With DFT (PBEsol), we obtain for SrCa2Nb3O9 (space group P-3m1, #164) a volume per atom of 12.7 Å³/atom.